Simulation summary

r2SCAN+D3(BJ)-ATM gives BaZnMgTe₃ [Cmcm] an electron effective mass of 0.22 mₑ.
LDA predicts that CaTiTeO₆ [P312] has an electron effective mass of 0.75 mₑ.
r2SCAN gives BaCaS4 [P2/c] an electron effective mass of 0.73 mₑ.
r2SCAN+rVV10 gives SrPbO2 [Pmmn] (remark: doubtful) an electron effective mass of 0.93 mₑ.
mTASK gives Sn₂HfSiO₈ [C2/m] an electron effective mass of 0.34 mₑ.
r2SCAN+D3(BJ) predicts that SrOCl [C2/m] (remark: doubtful: it relaxed to a cell whose proportions differ from the given one's by over 8%) has an electron effective mass of 1.17 mₑ.
HSE06 predicts that AgMgCuSe₂ [P2/c] has an electron effective mass of 0.29 mₑ.
TASK gives SnGeSi₄ [P3m1] an electron effective mass of 0.27 mₑ.
LDA predicts that CsScS₂ [P6₃/mmc] has an electron effective mass of 0.48 mₑ.
MN12-L gives BeZnTe2 [Pmc21] (remark: doubtful) an electron effective mass of 0.32 mₑ.
PBEsol predicts that SrCdC2N4 [Cmcm] has an electron effective mass of 0.87 mₑ.
r2SCAN gives AgMnAlTe₃ [Cm] (remark: not the ground state; doubtful) an electron effective mass of 0.52 mₑ.
r2SCAN gives ordered Rb₀.₅Cs₀.₂₅K₀.₂₅AgS [C2/m] an electron effective mass of 0.15 mₑ.
r2SCAN gives Zr₃Si₃N₈ [R-3m] an electron effective mass of 0.52 mₑ.
PBEsol+D3(BJ) gives KLi5F6 [C2/m] an electron effective mass of 0.74 mₑ.
mBJ gives BeTlAlSe4 [I-4] an electron effective mass of 0.22 mₑ.